Simulation summary

reaction CH3CH2CH2* → CH3CHCH2* + H* on C54-TiSi2(131); non-spin-polarized r2SCAN+rVV10//rev-vdW-DF2 (remark: the same calculation in rev-vdW-DF2 missed its lab check; these minima needn't be the lowest); forward reaction barrier relative to the local minimum directly before the TS 0.389 eV; ETS − E(local minimum just after the TS) 0.152 eV
SiHSi(ads) → SiH(ads) + Si(ads) on the Rh(100) surface; non-spin-polarized r2SCAN+rVV10//rev-vdW-DF2 (remark: the same calculation in rev-vdW-DF2 missed its lab check; these minima needn't be the lowest); forward reaction barrier relative to the local minimum directly before the TS 1.145 eV; ETS − E(local minimum just after the TS) 1.280 eV